Computed values

DFT-PBEsol predicts that a substitutional Mn impurity at the Al site in MoSi2-type Au2Al (1/9 substitution) has a unit cell dimension a of 3.312 Å, a lattice parameter c of 8.815 Å, an average bond length at the dopant site (14 nearest neighbors) of 2.927 Å and a change in average atomic volume of -0.090 %.
DFT (r2SCAN) predicts that a substitutional Mg impurity at the Ag site (next to 9 Ag and 3 Cu) in rhombohedral Ag3 Cu7 (space group #166) (11.1% Mg-doped) has a unit cell dimension a of 2.689 Å, a lattice parameter c of 64.03 Å, an average bond length at the dopant site (12 nearest neighbors) of 2.767 Å and a change in average atomic volume of -0.174 %.